Simulation summary

[an optimally tuned hybrid (PBE-based, with a spin-orbit correction)] Cu3GeP7 (P21/m): theoretical excess of the least direct gap over the band gap, by the optimally tuned hybrid = 0.14 eV
[DFT (r2SCAN)] vanadium gallium silicide V6GaSi (Pm-3, No. 200): volume = 13 Å³/atom
[hybrid DFT (HSE06)] Ag2HgSnSeS3 (Cm, No. 8): complexity factor of the holes in HSE06 = 2.1, hole mass in HSE06, in the lightest direction = 0.29 mₑ, hole mass in HSE06, in the heaviest direction = 4.64 mₑ, least vertical distance from the holes' band to the next, near its edge, in HSE06 = 0.03 eV, assured complexity factor of the holes in HSE06 = 2.1, assured density-of-states mass of the holes in HSE06 = 1.02 mₑ
[hybrid DFT (HSE06)] barium gold oxide Ba5Au2O8 (I4/mmm, No. 139): theoretical band gap = 2.8 eV
[a search for surface states (r2SCAN)] bytízite (Cu3SbSe3) (remark: may differ on a face or cut of like energy): theoretical reach of empty surface states into the gap = 0.03 eV, theoretical reach of filled surface states into the gap = 0.00 eV, theoretical part of the gap that surface states fill = 0.03 eV
[DFT (r2SCAN)] vanadium tungsten boride V3W3B8 (Pmm2, No. 25): bulk modulus = 320 GPa
[HSE06, as a correction to r2SCAN+rVV10] monoclinic FeAsO4 (P21/c), (011) surface (remark: about 0.6 eV less on a face of like energy): ionisation energy by HSE06 = 9.70 eV, electron affinity by HSE06 at the most stable face = 5.58 eV
[DFT (r2SCAN)] La24In7BO48 (Cm, No. 8), (021) slab: surface energy = 0.8 J/m2
[RPBE] SrCu2Al3 intermetallic (P6/mmm, No. 191), (10-10) slab: adsorption energy of H by RPBE = -0.40 eV, adsorption energy of OH by RPBE = -1.58 eV, adsorption energy of H less that of OH by RPBE = 1.18 eV
[r2SCAN+rVV10] copper gallium oxide CuGa5O8 (F-43m, No. 216): magnetic moment = 0.0 μB/atom
[DFT (r2SCAN)] strontium nickel bismuth antimonide SrNi2BiSb (P21/m, No. 11): density = 8.22 g/cm³, energy above competing phases = 60 meV/atom, cohesive energy = 3.64 eV/atom, states at Fermi level = 0.55 per eV per atom
[DFT (r2SCAN)] Th2Ir4Ga3 intermetallic (Cmce, No. 64): density = 14.71 g/cm³, energy above competing phases = -18 meV/atom, cohesive energy = 6.31 eV/atom, states at Fermi level = 0.47 per eV per atom
[DFT (r2SCAN)] TaCuGa2 (P4/mmm), (101) surface: work function = 4.3 eV
[hybrid DFT (HSE06)] MgZnSi2P4 (I-4, No. 82): complexity factor of the holes in HSE06 = 1.0, hole mass in HSE06, in the lightest direction = 0.43 mₑ, hole mass in HSE06, in the heaviest direction = 0.58 mₑ, least vertical distance from the holes' band to the next, near its edge, in HSE06 = 0.09 eV, assured complexity factor of the holes in HSE06 = 1.0, assured density-of-states mass of the holes in HSE06 = 0.52 mₑ
[DFT (r2SCAN)] calcium nickel germanide CaNiGe2 (Cmcm, No. 63): formation energy = -0.6 eV/atom
[r2SCAN+rVV10] CaSb2O4 (C2/m, No. 12), (100) slab: semilocal electron affinity = 2.19 eV, semilocal ionisation energy = 5.22 eV
[hybrid DFT (HSE06)] K3SbSeS3 (R3c, No. 161): theoretical least direct gap = 3.18 eV, theoretical band gap with spin-orbit coupling = 3.13 eV
[DFT (r2SCAN)] potassium lithium magnesium telluride KLiMgTe2 (P2/m, No. 10): magnetic moment = 0.0 μB/atom
[DFT (r2SCAN)] AuIn3 intermetallic (P42/n, No. 86): volume = 23 Å³/atom
[r2SCAN+rVV10] sodium praseodymium telluride NaPrTe2 (Fd-3m, No. 227): shear modulus = 20 GPa, Young's modulus = 50 GPa
[DFT (r2SCAN)] lanthanum aluminum oxide La4Al3O10 (I4/mmm, No. 139), neutral v_{O}, O-rich: formation energy = 6.5 eV
[r2SCAN+rVV10] indium tin antimonide InSnSb (P3m1, No. 156), H_{i}: binding energy of one added H atom = -0.76 eV, volume that one added H atom takes up = 6.0 Å³, change of the cell's net moment with one H atom added = 0.00 μB
[DFT (r2SCAN)] sodium thallium oxide NaTlO2 (R-3m, No. 166), (10-14) slab: ionization potential = 5.2 eV
[r2SCAN+rVV10] Ag2Zn(CO3)2 (R-3): bulk modulus = 107 GPa
[DFT (r2SCAN)] scheelite-type SrMoO4 (I41/a, No. 88), (001) slab: surface energy = 0.5 J/m2
[r2SCAN+rVV10] Sm2SnI2 (R-3m): bulk modulus = 24 GPa
[r2SCAN+U+rVV10] Ba2VO4 (P21/c): shear modulus = 34 GPa, Young's modulus = 87 GPa
[RPBE] hafnium zirconium nitride Hf2Zr2N3 (R-3m, No. 166), (10-17) slab: adsorption energy of whole N2 in RPBE = -2.32 eV
[r2SCAN+rVV10] InGe2Bi (I-42d, No. 122): shear modulus = 23 GPa, Young's modulus = 60 GPa
[DFT (r2SCAN)] Li3Ir (Fm-3m): magnetic moment = 0.0 μB/atom
[DFT (r2SCAN)] V15WP64 (C2): formation energy = -0.4 eV/atom
[DFT (r2SCAN)] BaAuTl3 intermetallic (I4mm, No. 107), (110) slab: adsorption energy of whole H2 in r2SCAN = -0.08 eV